Q: What does r2SCAN give for Os2Al3 (I4/mmm)?
A: The ε at σ_max in tension is 16 % and the ideal tensile strength in the [001] direction is 18.7 GPa.

Q: What does r2SCAN give for the (100) face of ordered Hf2.5Zr0.5C2 (C2/m)?
A: The γ_surf is 1.69 J/m2.

Task: estimate the r2SCAN result for Hg4SiS6 (Cc).
Answer: magnetization M 0.00 μB per atom

Q: What does r2SCAN give for Li2 O3 Si1 (Cmc21)?
A: The K0 is 82 GPa.

Task: estimate the r2SCAN result for the (11-20) surface of Fe7Co2 (P-3m1).
Answer: γ_surf 2.60 J/m2

Task: estimate the r2SCAN result for Cu4 Sc5 Zr1 (P4mm).
Answer: K0 87 GPa

Task: estimate the r2SCAN result for As1 Nd1 O1 Zn1 (P4/nmm) (remark: 4f moments left out).
Answer: magnetization M 0.00 μB per atom

Task: estimate the diffusion Monte Carlo on cohesion (with LDA's fixed nodes, against r2SCAN+rVV10) result for F6 O2 P1 Sb1 (P-1).
Answer: cohesive energy correction ΔE_coh from diffusion quantum Monte Carlo -0.06 eV per atom

Q: What does r2SCAN give for Co1 P1 (Pnma)?
A: The theoretical density is 6.60 g cm⁻³, the E_coh per atom is 4.56 eV per atom and the DOS(EF) is 0.308 per eV per atom.
In experiments on it, the density is 6.24 g/cm³ (MnP type).

Q: What does r2SCAN+rVV10 give for Na2 P1 Rb1 (Fm-3m)?
A: The theoretical density is 2.78 g cm⁻³, the energy relative to competing phases is 42 meV/atom and the E_coh per atom is 2.04 eV per atom.

Task: estimate the r2SCAN+rVV10 result for Hg2Cd2ZnTe5 (I-4m2).
Answer: magnetization M 0.00 μB per atom

Q: What does r2SCAN give for O4 Rh1 Ru1 (Cmmm)?
A: The E_form is -1.10 eV per atom.

Task: estimate the r2SCAN+rVV10 result for Ca1 F4 Zn1 (I41/a).
Answer: E_form -3.44 eV per atom

Q: What does r2SCAN give for Co2 Re1 (Fd-3m)?
A: The E_form is 0.07 eV per atom.

Q: What does r2SCAN+rVV10 give for Br4 Ca1 Cs2 (I4/mmm)?
A: The volume per atom is 40.3 A^3/atom.

Q: What does r2SCAN give for Fe3 Ni1 P2 (Pmc21) (remark: the magnetic order is undecided)?
A: The maximum local moment m_max is 2.47 Bohr magnetons, the saturation magnetization is 0.73 T, the modulus of the electron spin polarization P(EF) is 60 % and the energy of the lowest non-ferromagnetic order relative to the ferromagnetic state is 2 meV per magnetic atom.

Q: What does r2SCAN+U give for orthorhombic PrFeO3 (remark: 4f moments left out)?
A: The maximum local moment m_max is 3.93 Bohr magnetons, the saturation magnetization is 0.00 T and the energy of the lowest non-ferromagnetic order relative to the ferromagnetic state is -234 meV per magnetic atom.
In the lab, it shows a saturation magnetisation of 0.0071 T (orthorhombically distorted perovskite).

Task: estimate the HSE06 result for Cr1 O6 Pb3 (Cmc21).
Answer: calculated Eg (direct) 2.40 eV

Q: What does r2SCAN give for Nb1 Si1 (Cmcm)?
A: The theoretical density is 6.55 g cm⁻³, the energy relative to competing phases is 41 meV/atom, the E_coh per atom is 6.16 eV per atom and the DOS(EF) is 0.51 per eV per atom.

Task: estimate the r2SCAN+D4 result for the (1-22) face of O7 P4 Se1 (P-1).
Answer: γ_surf 0.13 J/m2

Q: What does r2SCAN give for the (100) face of Cr2 S4 Ti1 (C2/m)?
A: The work function φ is 5.42 eV.

Task: estimate the derived from AFQMC on cohesion (with the RPA's size correction) result for Cd2 Hg1 O3 (R-3m).
Answer: correlation contribution to E_coh 1.73 eV per atom

Task: estimate the r2SCAN result for O20 Sb12 Zr1 (I23).
Answer: magnetization M 0.00 μB per atom

Task: estimate the BEEF-vdW result for N5 Nb4 (I4/m) (compare: mixture).
Answer: energy of formation ΔEf at the BEEF-vdW level -0.965 eV per atom, σ(ΔEf) over the BEEF-vdW ensemble 0.214 eV per atom, ensemble error estimate for the energy with respect to the mixture of competing phases 11 meV/atom and fraction of the ensemble in which it is lower in energy than the mixture of competing phases 1 %